(10-10) ZrNiAl-type LaPdSn surface, film thickness 6.6 Å / GGA-PBEsol / work function 2.78 eV
BaIrPdO6 (P312), (11-20) surface, 10.5 Å film / r2SCAN meta-GGA / work function 5.86 eV
(100) MgTi2Pt2 surface (P4/mbm), film thickness 11.3 Å / optB88-vdW / work function 4.23 eV
(11-20) Pt3NiAl5 surface (P3m1), film thickness 8.3 Å / GGA-PBEsol / work function 4.68 eV